| formula | space group | theory | states at the Fermi level [per eV per atom] |
|---|---|---|---|
| CuMn₂Sb₃ | P-4m2, #115 | r2SCAN | 0.52 |
| ordered SrSn₁.₅Ge₀.₅ | Pmm2, #25 | r2SCAN | 0.33 |